Calculated properties

Li2MgGa (space group F-43m) by r²SCAN -> bulk modulus 37 GPa
silver niobate (AgNbO₃) (space group Pbcm) by r²SCAN -> bulk modulus 147 GPa
NdLu₃Ti₄O₁₄ (space group R32) by GGA-PBEsol -> bulk modulus 148 GPa
HgCdZn (space group I4mm) by r²SCAN+rVV10 -> bulk modulus 62 GPa
ScZrNi₄B₄C₂ (space group P4mm) by r²SCAN -> bulk modulus 217 GPa
MgHfAuB3 (space group P-3m1) by r²SCAN -> bulk modulus 163 GPa
Mn₃CoB₄ (space group Pm) by r²SCAN -> bulk modulus 260 GPa
Sc₃SeS₂ (space group P3̄m1) by r²SCAN -> bulk modulus 100 GPa
MgHf(BO₃)₂ (space group R3̄) by r²SCAN -> bulk modulus 152 GPa
Ta4O (space group I4/mmm) by GGA-PBEsol -> bulk modulus 237 GPa
MgTe7 (space group C2) by r²SCAN -> bulk modulus 13 GPa
V₆GaSi (space group Pm3̄) by GGA-PBEsol -> bulk modulus 196 GPa